First-principles data

transition-state theory on HSE06-D3(BJ)//r2SCAN+rVV10 predicts that the reaction Ru(PhEt)(Et-chd) → Ru(PhEt)* + Et-chd (Ru(PhEt)(Et-chd) = (1-ethyl-1,4-cyclohexadiene)(ethylbenzene)ruthenium) at a full inhibitor layer of butylphosphonic acid (bound by BuPO3H2 + OH* → PC4H10O3* + H2O; 3.4 per nm²), less one molecule per cell, on amorphous SiO2 with 4.1 OH per nm² (1.45 nm² cell, gas at 10 Pa) (remark: not checked against measurements; from a constrained structure, not a true saddle; one patch of a glass that a learned potential made; the constraint may raise the top; the separated products may be too high; the slab has a lower form; the true top may be higher; with estimated vibrations) has a log10 of the net turnover frequency in s⁻¹ at 150 °C, neglecting competing reactions of -27.9, a log10 of the net turnover frequency in s⁻¹ at 250 °C, neglecting competing reactions of -23.0 and a log10 of the net turnover frequency in s⁻¹ at 350 °C, neglecting competing reactions of -19.6.

transition-state theory on r2SCAN+rVV10 gives the reaction O-H* + MoO2Cl2 → O-MoO2Cl* + HCl at a full inhibitor layer of 1,2,4-triazole (bound by triazole + OH* → C2H2N3* + H2O; 2.7 per nm²), less one molecule per cell, on amorphous Al2O3 with 7.2 OH per nm² (1.11 nm² cell, gas at 10 Pa) (remark: not checked against measurements; one patch of a glass that a learned potential made; the slab has a lower form; with estimated vibrations) a log10 of the net turnover frequency in s⁻¹ at 250 °C, neglecting competing reactions of 4.2, a log10 of the net turnover frequency in s⁻¹ at 400 °C, neglecting competing reactions of 4.2 and a log10 of the net turnover frequency in s⁻¹ at 550 °C, neglecting competing reactions of 4.1.

transition-state theory on optB88-vdW//r2SCAN+rVV10 gives the reaction Ru(C6H6)(chd) → Ru(C6H6)* + chd (Ru(C6H6)(chd) = (benzene)(1,3-cyclohexadiene)ruthenium) at a full inhibitor layer of acetic acid (bound by AcOH + NH2* → C2H3O2* + NH3; 4.3 per nm²) on a-Si3N4 with 4.3 NH2/nm² and 4.3 NH/nm² (supercell area 1.16 nm², p_gas = 10 Pa) (remark: not checked against measurements; from a constrained structure, not a true saddle; its edge-sharing tetrahedra may be unusually reactive; one patch of a glass that a learned potential made; the constraint may raise the top; the slab has a lower form; the true top may be higher; with estimated vibrations) a log10 of the net turnover frequency in s⁻¹ at 150 °C, neglecting competing reactions of -33.8, a log10 of the net turnover frequency in s⁻¹ at 250 °C, neglecting competing reactions of -27.5 and a log10 of the net turnover frequency in s⁻¹ at 350 °C, neglecting competing reactions of -23.2.

transition-state theory on optB88-vdW//r2SCAN+rVV10 predicts that the reaction [C4H10O3P]H* + HfCl4 → [C4H10O3P]HfCl3* + HCl at a full inhibitor layer of butylphosphonic acid (bound by BuPO3H2 → PC4H10O3* + ½ H2; 5.7 per nm²) on bare Ru(0001) surface (supercell area 1.57 nm², p_gas = 10 Pa) (remark: not checked against measurements; a chelated product may be lower; a higher saddle may lie on the way; an unconfirmed saddle; the reference layer relaxed to a lower form; the separated products may be too high; with estimated vibrations) has a log10 of the net turnover frequency in s⁻¹ at 150 °C, neglecting competing reactions of -14.8, a log10 of the net turnover frequency in s⁻¹ at 250 °C, neglecting competing reactions of -11.6 and a log10 of the net turnover frequency in s⁻¹ at 350 °C, neglecting competing reactions of -9.4.

transition-state theory on HSE06-D3(BJ)//r2SCAN+rVV10 predicts that the reaction InMe3 → InMe2* + Me* (InMe3 = trimethylindium) on a-HfO2 (6.7 OH/nm²) (supercell area 1.19 nm², p_gas = 10 Pa) (remark: r2SCAN+rVV10 missed its lab check on sticking probabilities; one patch of a glass that a learned potential made; the product can fall back, so it assumes a further step that takes 1 s; the saddle may be that of another motion; with estimated vibrations) has a log10 of the net turnover frequency in s⁻¹ at 150 °C, neglecting competing reactions of -3.5, a log10 of the net turnover frequency in s⁻¹ at 250 °C, neglecting competing reactions of -4.7, a log10 of the net turnover frequency in s⁻¹ at 350 °C, neglecting competing reactions of -6.3 and a log10 of the net turnover frequency in s⁻¹ at 450 °C, neglecting competing reactions of -7.5.